Computed values

amorphous mixed oxide of indium, gallium and zinc in the atomic proportions 2:1:3, Zn atom (bonded to 3 O; to 4 O without the defect; 1.68 Å from the defect) at an O vacancy (charge 0; the missing O was bonded to 2 In and 1 Zn; nearest metals Zn at 1.7 Å, In at 1.9 Å, In at 2.1 Å, In at 3.3 Å and Zn at 3.5 Å) by LAK on r2SCAN geometries (remark: such values missed their lab check; a learned potential made the glass; it may ionize in a larger cell) -> ⁶⁷Zn quadrupolar coupling constant C_Q -20.9 MHz
gaseous CH2NHMe⁺, singlet, cation of: methylaminomethyl radical by ωB97X-D3(BJ) -> d(C-H) 1.088 Å, minimum C-N bond length 1.270 Å, longest C-N bond 1.471 Å, d(N-H) 1.019 Å
CdS (#186), Se_S at the (0001) I2 stacking fault, net charge 0 e by r²SCAN -> Bader charge of Se at the site nearest the fault plane -0.83 e, d_min(Se–X) at the site nearest the fault plane, X = any neighboring atom 2.634 Å, Bader charge of Se far from the fault -0.84 e, nearest-neighbor distance of Se far from the fault 2.633 Å, relaxation volume Ω_rel in the bulk-like region distant from the fault 6.4 Å3
amorphous SiO₂ surface at a coverage of 4.1 OH per nm², reacted SiH3(NiPr2) (split into C6H16NSi (on O) and H (on Si)), coverage 0.69 × 10¹⁴ cm⁻² by r2SCAN on r2SCAN+rVV10 geometries (remark: one small patch, and a learned potential made the glass; the surface is metastable, as it has a lower form; other products may be lower) -> adsorbate-induced VL shift vs. the surface before adsorption -0.63 eV
dissociative ionization of gaseous ReOF into ReF + O⁺ + 2 e⁻ by electron impact by ωB97M-V//ωB97X-D3(BJ) (remark: not checked against measurements; a ground state's spin is unsure) -> thermochemical threshold at 0 K 20.23 eV
YAl₃N₄ (#8), interstitial tantalum atom, alloy with ordered site occupancies by r²SCAN (remark: this charge state isn't settled) -> shortest Ta–N separation, defect charge +2 1.96 Å, shortest Ta–N separation, defect charge 0 2.15 Å, shortest Ta–N separation, defect charge -2 1.94 Å
gaseous HfBr3⁻, singlet, anion of: hafnium tribromide by ωB97M-V//ωB97X-D3(BJ) -> E(triplet) − E(singlet) 0.37 eV
reaction CH₃NH(a) → CH₃N(a) + H(a) on IrSi(011), Si termination, b < a < c axis convention by harmonic transition-state theory on r2SCAN+rVV10//rev-vdW-DF2 (remark: the same calculation in rev-vdW-DF2 missed its lab check on barriers) -> log10 of the forward rate coefficient in s⁻¹ at 200 °C -2.1, log10 of the forward rate coefficient in s⁻¹ at 300 °C 0.4, log10 of the forward rate coefficient in s⁻¹ at 400 °C 2.1, common logarithm of the rate constant of the back reaction in s⁻¹ per site, at 300 °C and unit coverages 7.8